Computed values

crystal & symmetry & system & functional & result \\
\hline
Pt2B & P63/mmc & (10-11) surface & r²SCAN & specific surface energy 1.26 J m⁻² \\
Fe$_{2}$SrO$_{4}$ & P2$_{1}$, no. 4 & - & r²SCAN+U & mass density 4.20 g/cm³; decomposition energy (negative if stable) 8 meV atom⁻¹ \\